TASK predicts that O vacancy with added H near the amorphous Al2O3/amorphous InGa3Zn2O8 interface (a-InGa3Zn2O8 side of interface 1, d = 0.3 Å) (remark: one site in one model; one charge is only metastable; the glass itself may hold the carrier; the passivant doesn't stay bonded at the defect; its depth differs with its charge; the same calculation in HSE06 missed its lab check) has a Fermi level above the amorphous InGa3Zn2O8 VBM at which charge states +2 and +1 have equal formation energy of -0.34 eV. HISS predicts that a V_O complex with 2 N replacing 2 neighboring O, near the a-HfO2/a-InGa3Zn2O8 interface (a-InGa3Zn2O8 side of interface 1, d = 0.7 Å) (remark: one site in one model; one charge is only metastable; the defect moves or rebonds away from this site; includes a wider rearrangement of the stack; the same calculation in HSE06 missed its lab check) has a Fermi level above the amorphous InGa3Zn2O8 VBM at which charge states 0 and -1 have equal formation energy of 6.96 eV and a Fermi level above the amorphous InGa3Zn2O8 VBM at which charge states 0 and -2 have equal formation energy of 5.19 eV.